Calculated properties

rhombohedral thallium vanadium chloride (TlVCl6) in No. 148 by r²SCAN+rVV10 -> m* of holes parallel to the (001) plane 3.4 m_0, c-axis hole effective mass 0.93 m_0
triclinic C8H12CuN6O6 in No. 2 by r²SCAN+rVV10 -> hole eff. mass (3° from a) 16 m_0
orthorhombic At3La in No. 63 by r²SCAN+rVV10 -> c-axis hole effective mass 0.23 m_0, hole effective mass along [010] 1.3 m_0, effective mass of holes in the a direction 2.0 m_0
monoclinic CsP2ScSe7 in No. 5 by r²SCAN+rVV10 -> effective mass of holes in a direction inclined at 22° to [10−1] 1.6 m_0, hole effective mass along [010] 2.9 m_0, effective mass of holes in a direction inclined at 6° to [101] 3.4 m_0
β-La2O6W by r2SCAN -> hole effective mass along [010] 3.8 m_0, effective mass of holes in the a direction 21 m_0
triclinic C8H10F3N3O3 in No. 2 by r²SCAN+rVV10 -> hole eff. mass (12° from c) 1.4 m_0, m_h* (16° from a*) 3.5 m_0
CuNb2O6 in Pbcn by r2SCAN -> c-axis hole effective mass 7.1 m_0, effective mass of holes in the a direction 10 m_0, hole effective mass along [010] 32 m_0
monoclinic sodium yttrium hafnium selenide (Na2Y2HfSe6) in No. 12 by r²SCAN+rVV10 -> hole effective mass along [010] 0.41 m_0, effective mass of holes in the a direction 0.51 m_0, out-of-plane hole effective mass (⊥ ab) 5.0 m_0
monoclinic BaK2O12S12 in No. 13 by r2SCAN -> hole eff. mass (6° from c) 5.5 m_0, m_h* (6° from a*) 10 m_0
Pb(OH)2 in Cm by r2SCAN -> hole eff. mass (11° from c) 1.7 m_0, hole effective mass along [010] 4.2 m_0, m_h* (11° from a*) 9.9 m_0
monoclinic potassium manganese fluoride (K3MnF6) in No. 14 by r²SCAN+U -> hole effective mass at 2° from the normal to the ab plane 3.5 m_0
LaRhSbO6 in P312 by r2SCAN -> m* of holes parallel to the (001) plane 2.9 m_0, c-axis hole effective mass 3.5 m_0
trigonal FrO8P2Sb in No. 147 by r2SCAN -> m* of holes parallel to the (001) plane 7.3 m_0, c-axis hole effective mass 2.3 m_0
KLiHg2F8 in P-1 by r2SCAN -> effective mass of holes in a direction inclined at 3° to [1−10] 17 m_0
monoclinic Ca3MgO8Si2 in No. 15 by r2SCAN -> hole eff. mass (6° from a) 3.1 m_0, hole effective mass at 6° from the normal to the ab plane 10 m_0, hole effective mass along [010] 12 m_0
monoclinic CaGe2O7Zr in No. 5 by r2SCAN -> hole eff. mass (31° from a) 1.6 m_0, hole effective mass at 31° from the normal to the ab plane 7.5 m_0, hole effective mass along [010] 11 m_0
monoclinic C6H4AgN3O3 in No. 14 by r²SCAN+rVV10 -> hole effective mass along [010] 4.5 m_0
trigonal GeInO6Ta in No. 163 by r2SCAN -> m* of holes parallel to the (001) plane 6.9 m_0, c-axis hole effective mass 1.7 m_0
Cs2SrPuO4 in P2/m by r2SCAN -> effective mass of holes in a direction inclined at 6° to [10−1] 6.1 m_0
trigonal cesium potassium lead fluoride (CsKPbF6) in No. 149 by r2SCAN -> m* of holes parallel to the (001) plane 17 m_0, c-axis hole effective mass 8.9 m_0
tetragonal YOCl in P4/nmm by r2SCAN -> m* of holes parallel to the (001) plane 1.3 m_0, c-axis hole effective mass 3.2 m_0
monoclinic potassium thallium uranium bromide (KTl2UBr8) in No. 10 by r²SCAN+rVV10 -> hole eff. mass (2° from c) 1.2 m_0, hole effective mass along [010] 3.6 m_0, m_h* (2° from a*) 4.5 m_0
tetragonal potassium manganese iron chloride (K2MnFeCl6) in No. 87 by r²SCAN+U -> m* of holes parallel to the (001) plane 4.6 m_0
hexagonal CsNiF3 in P63/mmc by r²SCAN+U -> m* of holes parallel to the (001) plane 43 m_0, c-axis hole effective mass 4.1 m_0
monoclinic C6N4O in No. 14 by r²SCAN+rVV10 -> hole effective mass along [010] 3.1 m_0, effective mass of holes in a direction inclined at 6° to [10−1] 4.8 m_0, effective mass of holes in a direction inclined at 21° to [101] 9.3 m_0
Ca2AuN in R-3m by r2SCAN -> m* of holes parallel to the (001) plane 4.9 m_0, c-axis hole effective mass 34 m_0
monoclinic MgCl2·6H2O in No. 12 by r²SCAN+rVV10 -> hole effective mass along [010] 1.8 m_0, effective mass of holes in the a direction 8.7 m_0
bandylite (BClCuH4O4) by r2SCAN -> m* of holes parallel to the (001) plane 12 m_0, c-axis hole effective mass 0.75 m_0
tetragonal BrOYb in No. 129 by r²SCAN+rVV10 -> m* of holes parallel to the (001) plane 1.6 m_0, c-axis hole effective mass 9.7 m_0
C14H12ClNO3 in P-1 by r²SCAN+rVV10 -> effective mass of holes in a direction inclined at 2° to [1−11] 2.9 m_0, hole eff. mass (23° from a) 28 m_0
rhombohedral HPo2Ta in No. 160 by r²SCAN+rVV10 -> m* of holes parallel to the (001) plane 0.51 m_0, c-axis hole effective mass 3.2 m_0
monoclinic rubidium protactinium fluoride (Rb4PaF10) in No. 12 by r2SCAN -> hole effective mass along [010] 6.9 m_0